First-principles data

According to r2SCAN+D3(BJ), TiGaB (P-6m2, hexagonal) (remark: doubtful: the cell and its end members may not have kept one structure) has a ΔE_mix vs. P6/mmm TiB2 and P6/mmm TiGa2 of 390.1 meV per atom. According to LDA, YGe3 (Pm-3m, cubic) has a K_0 of 88 GPa. According to r2SCAN, ScGaAl2N4 (P-42m, tetragonal) (-1.5% uniaxial strain parallel to [001]) has a lattice constant a of 4.541 Å, a cell parameter along the c axis of 4.503 Å, a crystallographic density D_x of 4.018 g/cm^3, a mean nearest-neighbour distance of 1.936 Å, a shortest bond length from Ga to its first coordination sphere of 1.975 Å and a longest Ga bond length in the first coordination shell of 1.975 Å. According to PBEsol, Y3HfZr2P6 (C2/m, monoclinic) has a K_0 of 119 GPa. At the r2SCAN level, PdCu5 (P-62m, hexagonal) shows an electrical resistivity at 300 K of 2.8 μΩ-cm. At the HSE06+D3(BJ) level, BiGaSb2S6 (R3m, rhombohedral) (constrained to the BiInSb2S6 lattice) shows a lowest optical phonon frequency at Γ (imaginary shown as negative) of -46.93 cm⁻¹. At the HSE06 level, In4S2Te3Se (P1, triclinic) ((010) biaxial strain, ε = +2%) shows a theoretical E_gap of 1.91 eV. According to PET-OMAD-S+D3(BJ) (machine-learned potential), TeSe2 (C2, monoclinic) ((010) biaxial strain, ε = -2.25%) (remark: doubtful: it relaxed to a cell whose proportions differ from the given one's by over 8%) has an energy relative to the unstrained structure of -8.404 meV per atom and an average in-plane normal stress (+ tensile, − compressive) of -1.203 GPa.